Calculated properties

AgZn3InS5 [P1] | r²SCAN | average QTAIM atomic volume of Ag 21.9 Å^3 | average QTAIM atomic volume of Zn 13.3 Å^3 | average QTAIM atomic volume of In 18.5 Å^3 | average QTAIM atomic volume of S 26.8 Å^3
Sr2AuGa3 [P-6m2] | r²SCAN | product of resistivity and electron mean free path along the least favourable axis 27.6 ×10⁻¹⁶ Ω m² | degree of transport spin polarisation -10 %